Calculated properties

Q: What does r2SCAN give for PbTaCSn (space group P3m1)?
A: The near-Fermi-level density of states (DOS, window half-width ≈ 0.2 eV) is 0.595 states/eV per atom.

Q: What does LDA give for MnFeSe2 (space group P-4m2) (-1.2% biaxial strain in the (001) plane)?
A: The near-Fermi-level density of states (DOS, window half-width ≈ 0.2 eV) is 0.876 states/eV per atom, the average Fermi velocity is 2.184 10⁵ m/s, the spin polarization P close to the Fermi level is -25.45 % and the maximum local spin moment is 1.101 μ_B.

Task: estimate the PBEsol result for Hf2Si2PI (space group P4mm) (+2% uniaxial strain along [001]) (remark: doubtful).
Answer: near-Fermi-level density of states (DOS, window half-width ≈ 0.2 eV) 0.206 states/eV per atom

Task: estimate the PBEsol result for NiVSi (space group F-43m) (+4.5% biaxial strain in the (111) plane).
Answer: near-Fermi-level density of states (DOS, window half-width ≈ 0.2 eV) 1.334 states/eV per atom, average Fermi velocity 1.298 10⁵ m/s, spin polarization P close to the Fermi level 84.11 %, maximum local spin moment 0.742 μ_B and mean in-plane stress (negative in compression) 13.19 GPa

Q: What does PBE give for PdPtSbNa (space group P3m1) (on the lattice of PdPtSbBi)?
A: The near-Fermi-level density of states (DOS, window half-width ≈ 0.2 eV) is 0.557 states/eV per atom and the average Fermi velocity is 4.774 10⁵ m/s.

Task: estimate the LAK result for PdAs2O6 (space group P-31m).
Answer: near-Fermi-level density of states (DOS, window half-width ≈ 0.2 eV) 0.464 states/eV per atom

Q: What does revTPSS give for CuCo (space group P63/mmc) (+0.5% biaxial strain in the (0001) plane)?
A: The near-Fermi-level density of states (DOS, window half-width ≈ 0.2 eV) is 0.730 states/eV per atom, the average Fermi velocity is 4.032 10⁵ m/s, the spin polarization P close to the Fermi level is -56.19 % and the maximum local spin moment is 1.609 μ_B.

Q: What does r2SCAN give for orthorhombic SnPd?
A: The near-Fermi-level density of states (DOS, window half-width ≈ 0.2 eV) is 0.236 states/eV per atom.

Task: estimate the LAK result for Fe5Ni3 (space group Cmm2) (at 12 GPa).
Answer: near-Fermi-level density of states (DOS, window half-width ≈ 0.2 eV) 0.608 states/eV per atom, spin polarization P close to the Fermi level -62.21 % and maximum local spin moment 2.851 μ_B

Q: What does PBE+D3 give for Au3Br2I (space group I4/mmm)?
A: The near-Fermi-level density of states (DOS, window half-width ≈ 0.2 eV) is 0.387 states/eV per atom.

Q: What does PBEsol give for TiZrHfN3 (space group P3m1)?
A: The near-Fermi-level density of states (DOS, window half-width ≈ 0.2 eV) is 0.339 states/eV per atom.

Task: estimate the PBE result for MnP-type ZrTe (space group Pnma).
Answer: near-Fermi-level density of states (DOS, window half-width ≈ 0.2 eV) 0.409 states/eV per atom

Q: What does PBE give for Al3TiN4 (space group Pm-3m)?
A: The near-Fermi-level density of states (DOS, window half-width ≈ 0.2 eV) is 0.178 states/eV per atom.

Task: estimate the WC result for NbTiN2 (space group P-6m2).
Answer: near-Fermi-level density of states (DOS, window half-width ≈ 0.2 eV) 0.634 states/eV per atom, average Fermi velocity 2.430 10⁵ m/s and maximum local spin moment 0.001 μ_B

Q: What does r2SCAN give for CuS (space group P42/mmc) (-3% uniaxial strain along [110])?
A: The near-Fermi-level density of states (DOS, window half-width ≈ 0.2 eV) is 0.387 states/eV per atom, the average Fermi velocity is 6.277 10⁵ m/s, the strain energy per atom is 0.063 meV atom⁻¹ and the uniaxial normal stress (compression negative) is -0.049 GPa.

Q: What does AM05 give for Bi2AlGa (space group P3m1)?
A: The near-Fermi-level density of states (DOS, window half-width ≈ 0.2 eV) is 0.043 states/eV per atom.